| formula | system | method | work function Φ [eV] |
|---|---|---|---|
| (001) rock-salt LaTe surface | film thickness 16.2 Å | DFT (PBE) | 2.90 |